Calculated properties

Within r2SCAN+rVV10, an isolated slab with 6 metal-atom layers built from bulk ferroelectric Pca21 Hf0.5Zr0.5O2 in the (111) orientation (polarization parallel to c, Hf and Zr on alternate planes, 1×2 cell, 2 × (OH⁻ added at the polarization's positive face, H⁺ added at its negative face), 2 Y substituting Hf and 1 O vacancy per 91 Å² cell, dopants in the outermost cation layer at the polarization's negative face) (remark: not checked against measurements; includes a lasting rearrangement of the host; sensitive to the arrangement of H; the k-mesh can miss a band edge) is found to have an ionisation energy of the positively polarised face of 6.58 eV, an ionisation energy at the polarisation's negative face of 5.42 eV, a depth of the conduction band minimum below the vacuum level of the positive polar face of 2.67 eV, a depth of the conduction band minimum below the vacuum level of the negative polar face of 1.51 eV and a calculated band gap (counting any surface states) of 3.92 eV.

the Y interstitial defect in hydrogenated amorphous silicon nitride with excess Si (SiN:H, 13 at.% H) (defect charge +1, ensemble average over cells) was studied in r2SCAN (remark: not checked against measurements; the glass is a bond-switching model), where its diffusion barrier for 10 Å of travel starting at the global-minimum site equals 3.53 eV.

Within a mean-field microkinetic model on rev-vdW-DF2 (worse than guessing on published processes), thermal ALD of Mo2N on Mo/N-terminated β-Mo2N(001) from Mo(C6H6)2, then NH3 (doses: 10 Pa for 2 s then 100 Pa for 10 s, with 5 s purges) (remark: this model missed its lab check; the model lacks some of a nitride's states, so a lack of growth may be false; the model has no sink for the precursor's carbon, so any that stays limits growth; saturation is unsure, as dense layers rebuild the surface; no growth of Mo2N, with solid C favoured; that may be false, as this functional puts deposition too far uphill) is found to have a net growth per cycle (GPC) of Mo at 400 °C of 0.00 atoms/nm² and a net growth per cycle (GPC) of N at 400 °C of 0.00 atoms/nm².

the second transition state in the aqueous oxidation of the Si-Si bond of Si(OH)F-Si on an edge of a ten-atom cage cut from silicon and capped with H, as on a (100) face (a cluster model of silicon) by H2O2 with F⁻ (3 further explicit waters, etchant at 1 mol/L, its parts already together, multistep oxidation; at this point: Si-O forms, Si-Si breaks, O-O breaks and 3 H transfers) was studied in B3LYP-D4/C-PCM, where its Si–Si distance to the leaving group equals 2.510 Å and its magnitude of the imaginary wavenumber equals 292 cm⁻¹.

Within HSE06, V_Si near the SiO2/Si(111) interface (3.8 Å past interface 2 into silicon, position bonded to 4 Si, electron chemical potential at the Si VBM, atomic chemical potential from Si) (remark: one site in one model; not checked against measurements) is found to have a formation energy of the -2 charge state of 5.98 eV.

Within PBEsol, Ruddlesden-Popper Ba5Zr4O13 (stress-free, space group C2/c, the ideal Ruddlesden-Popper cell's axes a ≤ b, single domain at 0 K and fixed strain) (remark: its symmetry isn't settled) is found to have a lowest principal static dielectric constant of 33.3, an intermediate principal static dielectric constant of 49.2 and a largest principal component of the total (electronic + ionic) static dielectric tensor of 59.1.

Within HISS, F on O's site in amorphous InGaZnO4 (at an O site originally bonded to Ga at 1.84 Å, Ga at 1.88 Å, Zn at 2.03 Å) (remark: a learned potential made the glass; not checked against measurements; one site in one model; one of its charges may have a lower form; includes a lasting rearrangement of the glass) is found to have a transition level ε(+1/−1) measured down from the CBM of -1.08 eV.

Within r2SCAN+rVV10, the reaction O-H* + O-SiCl3* → (O)2SiCl2* + HCl (later ligand exchange; following O-H* + SiCl4 → O-SiCl3* + HCl; the grafted Si is bonded to two O of the surface) on hydroxylated monoclinic HfO2(-111), with 2.3 terminal OH and 2.3 bridging OH per nm² (simulation cell of area 1.31 nm²) (remark: not checked against measurements; other bonds change too) is found to have a reaction energy to the separated products of 1.33 eV, a surface reaction energy before desorption of the gaseous product of 0.84 eV and an energy change on desorption of the product molecule (adsorbed → gas) of 0.49 eV.

Within r2SCAN on HSE06 geometries, the Hf-vacancy pair (HfAl–VAl) in alpha-alumina in R-3c (q = +2, S = 2, approximate C1 symmetry) (remark: the ground state is unsure) is found to have a total spin population on the Al atoms of -0.06 electrons, a total spin population on the Hf atoms of 0.00 electrons and a total spin population on the O atoms of 4.07 electrons.

Within RPBE, a 6-atom Ag cluster on bare RuO2(110) (lowest form found, unreacted with the surface) (remark: the same calculation in r2SCAN+rVV10 missed its lab check; the slab's magnetism may be an artefact) is found to have an energy gain per atom on clustering of isolated adatoms (positive if clustering is favourable) of 0.59 eV, an energy to remove one atom from the cluster as an isolated adatom of 0.63 eV, an excess energy per atom relative to the bulk metal of 0.42 eV, a binding energy per atom relative to free atoms (positive = bound) of 1.60 eV, an E_4 + E_2 − EN (adsorbed clusters, N the total number of atoms) of 0.65 eV and an E_3 + E_3 − EN (adsorbed clusters, N the total number of atoms) of 0.22 eV.

the reaction SiH2Cl2* → SiHCl2* + H* on Si-terminated PtSi(011) (axes b < a < c) precovered with 3.8 CH3 per nm² (A = 1.58 nm²) was studied in rev-vdW-DF2, where its Si–H distance in the transition state, breaking bond equals 1.57 Å, its ν‡ (magnitude of the imaginary frequency, fixed slab) equals 141 cm⁻¹, its net QTAIM charge on the adsorbate in the transition state equals -0.25 e and its ZPE correction to Ea,fwd equals -0.06 eV.

Within r2SCAN+rVV10 on rev-vdW-DF2 geometries, an ordered monolayer of the phosphonic acid C12H24F3O3P (R-PO(OH)2 → RPO3H* + ½ H2, R = 12,12,12-trifluorododecyl) on bare Co(0001) (4.76 molecules per nm², 1 per cell) (remark: not checked against measurements) is found to have a reaction energy per molecule relative to the uncoated surface and gas-phase molecules (negative = favorable) of -2.80 eV and a φ (uncoated substrate) of 5.09 eV.

Within r2SCAN, an H atom (of a hydroxyl; nearest O at 0.970 and 2.24 Å; its O has Ga at 1.94 Å (which has 5 O), In at 2.32 Å (6 O), In at 2.59 Å (5 O)) at interstitial H (charge -1; as a hydroxyl; nearest metals Ga at 2.3 Å, Ga at 2.6 Å, In at 2.6 Å, In at 2.9 Å and Ga at 3.1 Å) in amorphous oxide of In and Ga in the atomic ratio 1:1 (remark: such values missed their lab check, which had only other elements; a learned potential made the glass; metals trap two of the electrons, and in HSE06 such forms are almost never as stable as charge +1; includes a lasting rearrangement of the glass) is found to have a ²H C_Q of 0.290 MHz and a η (EFG) of 0.03.

Within r2SCAN-D4/SMD//B3LYP-D4, Si-H bond cleavage in SiH2(CH3)-H, a cluster model of H-rich SiC or SiCO, by aqueous HF2⁻ (3 extra explicit H2O, [etchant] = 1 M, direct, adduct-free alternative to the lowest pathway found) (remark: this method missed its lab check) is found to have a free energy of activation ΔG_act (25 °C, max. rise from reactants or any prior minimum) of 79.9 kJ/mol.

Within transition-state theory on r2SCAN on r2SCAN+rVV10 geometries, one He atom in amorphous-phase Hf2Si2O5N2 (remark: not checked against measurements; a learned potential made the glass; uncertain by an order of magnitude or more; a real film may be far more permeable) is found to have a log10 permeability in mol/(m s Pa) at 25 °C (dilute-gas limit, median of 5 cells) of -29.2, a log10 permeability in mol/(m s Pa) at 200 °C (dilute-gas limit, median of 5 cells) of -23.4, a log10 permeability in mol/(m s Pa) at 400 °C (dilute-gas limit, median of 5 cells) of -20.4 and a log10 permeability in mol/(m s Pa) at 900 °C (dilute-gas limit, median of 5 cells) of -17.4.

Hf-doped Zn2SnO4 (P4122), 12.5% Hf_Sn, 1.5×10²¹ cm⁻³ (periodic charge-neutral doping, pristine r2SCAN lattice constants) was studied in r2SCAN (remark: not checked against measurements), where its average linear lattice strain if the cell were allowed to relax equals 0.025 %, its fractional change in the c lattice constant if the supercell were relaxed equals -0.017 %, its eigenstrain perpendicular to the c axis equals 0.046 %, its linear lattice strain per unit dopant concentration equals 0.16 Å³ and its calculated shift in band-gap energy when only the dopants' lattice strain is included equals -0.002 eV.

An O atom (neighbours Zn at 1.97 Å (which has 4 O), In at 2.10 Å (6 O), In at 2.19 Å (4 O), In at 2.42 Å (7 O); 3.58 Å from the defect) at an O vacancy (charge 0; the missing O was bonded to 3 In and 1 Ga; nearest metals In at 1.9 Å, In at 2.1 Å, In at 2.3 Å, Ga at 2.9 Å and Zn at 3.3 Å) in amorphous multicomponent oxide with In, Ga and Zn cations in a mole ratio of 3:1:2 (1 eV broadening, energies calibrated against the measured ZnO peak) was studied in r2SCAN with a full core hole (remark: such values missed their lab check; a learned potential made the glass), where its leading-edge position of the O K-edge XAS at σ_abs = 0.25 Mb equals 531.25 eV, its intensity-weighted mean energy of the O K-edge absorption (528–548 eV) equals 538.41 eV, its energy position of peak 1 of 4 in the O K-edge X-ray absorption near-edge structure equals 533.7 eV, its energy of the 2nd of 4 peaks in the O K-edge XANES equals 537.0 eV, its O K-edge absorption peak energy (3rd of 4 peaks) equals 541.9 eV and its energy of the 4th of 4 peaks in the oxygen K-edge X-ray absorption spectrum equals 547.2 eV.

Within rev-vdW-DF2, Ge in place of one Ti atom 1.0 Å below the Si-terminated C49-TiSi2(021) surface (axes a < c < b, Ge relaxes off the site) (remark: this method missed its lab check on pure metals; the real surface would probably be partly covered by its own adatoms; metastable, as the impurity lies lower away from the site) is found to have a Ge_Ti defect formation energy with chemical potentials from solid Ge and solid Ti of 2.57 eV.

Within HSE06, a Ga substitutional (GaC) in diamond (carbon) (charge +1, spin 1, about C3v symmetry, nucleus: C with 4 C at 1.53 to 1.54 Å, 2.35 Å from the atom with the most spin, mean of 6 alike) (remark: probably depends on the cell's size) is found to have a smallest-magnitude principal value of the ¹³C hyperfine tensor of 3.78 MHz, a principal ¹³C hyperfine coupling constant of intermediate magnitude of 4.12 MHz, a principal ¹³C hyperfine coupling constant of largest magnitude of 11.9 MHz and a core-polarization correction to the ¹³C Fermi-contact hyperfine coupling of -2.83 MHz.

Hf[N(CH3)2]4 adsorbed on a bare TaC(100) slab (0.78 intact molecules per nm²) was studied in r2SCAN+rVV10, where its shortest bond from adsorbate N to surface Ta equals 2.31 Å, its shortest bond from adsorbate Hf to surface C equals 2.34 Å, its largest change in Hf-N bond length on adsorption equals 0.203 Å, its largest change in C-N bond length on adsorption equals 0.028 Å and its largest change in C-H bond length on adsorption equals -0.011 Å.

Within r2SCAN, a missing oxygen atom near the interface of o-Hf0.5Zr0.5O2(100) on a-SiO2 (located 1.8 Å inside the orthorhombic Hf0.5Zr0.5O2 layer from interface 1) (remark: one site in one model; the defect moves or rebonds away from this site; the same calculation in HSE06 missed its lab check) is found to have a thermodynamic transition level (+2/0) with respect to the valence band maximum of orthorhombic Hf0.5Zr0.5O2 of 4.20 eV.

Within PBEsol + defect scattering theory, the C-vacancy pair (C(i)–Vac(Rh)) in rhodium (Rh) in Fm-3m is found to have a dilute-limit defect resistivity per at.% of 4.29 μΩ cm per at.%.

an N vacancy with added F near the interface of h-BN on monolayer WSe2 (1.9 Å into the h-BN from interface 1) was studied in HSE06+D3(BJ) (remark: one site in one model; this method missed its lab check), where its isotropic hyperfine coupling constant A_iso of the 11B nucleus with the most spin density, charge state +1 equals 439.1 MHz.

Within HSE06, polar Pca2₁ ZrO2 with cation-site V and anion-site N fractions of 6.25% and 3.12% respectively (mechanically free, single Zr30V2O62N2 SQS, monodomain, long axis as 1, polarization as 3, sign of P taken from the fluorite reference) (remark: not checked against measurements; functionals disagree widely) is found to have a piezoelectric modulus d33 of -1.3 pm/V and an effective d33,f of a film clamped by its substrate, along c of -3.82 pm/V.